compound	space group	system	method	theoretical electronic gap of the surface [eV]
SrMgSbCl	R-3m, No. 166	face: (1 1 0)	a search for surface states (r2SCAN+rVV10)	1.87
Sr2RuO4	Pbam	face: (2 0 1)	a search for surface states (r2SCAN)	1.01
Ca3CdO4	Cmmm	face: (0 2 1)	a search for surface states (r2SCAN)	2.88
Cu2BeSiTeSe3	Pc, No. 7	-	a search for surface states (r2SCAN)	1.53
chalcopyrite ZnSiP2	I-42d	-	a search for surface states (r2SCAN)	1.00
BaWO4-II	-	-	a search for surface states (r2SCAN)	4.16